Computed values

Ti2NbCu12 in I4/m by DFT-r2SCAN → calculated band gap 0.00 eV